Calculated properties

Formula  Space group  Functional  Remark  Result  measured
chromium vanadate  Pnc2  r2SCAN+U  -  computed least direct gap 1.08 eV  -
Sm₂Al₃O₆N  P4̄2₁m  HSE06  4f levels left out  computed least direct gap 5.17 eV  -
GaMoO₃  R3m  r2SCAN+U  -  computed least direct gap 2.29 eV  -
Mg7Cd3Se2S8  P3m1  HSE06  -  computed least direct gap 2.08 eV  -
Na₃Ag₂AuS₃  Pnma  r2SCANh  -  computed least direct gap 2.67 eV; computed band gap with spin-orbit coupling 2.48 eV; density 4.45 g/cm³; energy above competing phases 21 meV/atom  -
PbAl₂S₄  Cccm  HSE06  -  computed least direct gap 3.48 eV; computed band gap with spin-orbit coupling 2.88 eV; density 3.96 g/cm³; energy above competing phases 10 meV/atom  PbAl2S4 (tetragonal): density = 4.05 g/cm³ (X-ray density)
Be₂B₃C₂N₇  P1  HSE06  -  computed least direct gap 6.27 eV  -
KMg₂ScSe₂S₂  P3̄m1  HSE06  -  computed least direct gap 3.11 eV  -